DFT results

transition-state theory on r2SCAN+rVV10 run on model SiOCH: methylated a-SiO2, 2.8 Si-CH3 nm⁻², 1.4 OH nm⁻², reaction O-[C3H9Si]* + Ru(EtCp)2 → O-Ru(EtCp)* + [C3H9Si]EtCp (Ru(EtCp)2 = bis(ethylcyclopentadienyl)ruthenium) at a full inhibitor layer of (dimethylamino)trimethylsilane (bound by SiMe3(NMe2) + H* → SiC3H9* + C2H7N; 0.7 per nm²), 1.45 nm² slab cell, gas phase at 10 Pa (remark: not checked against measurements; a higher saddle may lie on the way; from a constrained structure, not a true saddle; one patch of a glass that a learned potential made; the slab may have a lower form; with estimated vibrations) finished: log10 of the net rate per site in s⁻¹, ignoring competing reactions (150 °C) = -38.6, log10 of the net rate per site in s⁻¹, ignoring competing reactions (250 °C) = -31.1, log10 of the net rate per site in s⁻¹, ignoring competing reactions (350 °C) = -26.2